First-principles data

compound; symmetry; method; result; observed
GaGeTe; #166; PBEsol; density 5.40 g/cm³; density = 5.46 g/cm³ (rhombohedral, calculated from lattice parameters, X-ray)
Ga2GeSe2; #156; HSE06; calculated least direct gap 1.05 eV; -
PbZnB2O6; #148; HSE06; "calculated least direct gap 3.69 eV; density 6.36 g/cm³"; -
MgIrPt6; Fm-3m; r²SCAN; "share of sunlight that a flat surface absorbs 21 %; plasmonic quality −ε1/ε2 at 633 nm 1.19; reflectance at 633 nm 78 %; transmittance of daylight through a film 10 nm thick 21 %; contrast of the reflectance between polarisations at 633 nm 0 points; ratio of the second-greatest to the greatest of the three principal plasma energies 1"; -
AlLi3F6; #12; r²SCAN; net moment 0.0 μB per atom; -
CdCs2O2; #139; r²SCAN; energy of formation -1.2 eV per atom; -
BaTeS3; #161; r²SCAN; net moment 0.0 μB per atom; -
RbKSn4; Imm2; r2SCAN, from the optical spectrum; plasma energy of the free electrons 2.76 eV; -
Ga2Sb2Te5; #160; r2SCAN+rVV10; energy of formation -0.2 eV per atom; -
Os2ThP2; #139; r²SCAN; calculated band gap 0.0 eV; -
Ca2AuIn; P4/mmm; r²SCAN; net moment 0.0 μB per atom; -
NaKB2O4; #146; r²SCAN; "density 2.43 g/cm³; cohesive energy 5.63 eV/atom"; -
SrBr2; #62; r2SCAN+rVV10; energy of formation -2.4 eV per atom; SrBr2 (P4/n): formation enthalpy = -715.9 kJ/mol, or -2.473 eV/atom (298 K)
NaHSe; #11; a fit to the RPA's screening (on r2SCAN's bands); inverse range of the screening 1.13 Å⁻¹; -
YLaCF; #160; r²SCAN; "density 6.04 g/cm³; energy above competing phases 69 meV/atom; cohesive energy 5.84 eV/atom; states at Fermi level 0.38 per eV per atom"; -
KNaO; P4/nmm; r2SCAN+rVV10; "density 2.72 g/cm³; energy above competing phases -5 meV/atom; cohesive energy 2.94 eV/atom"; -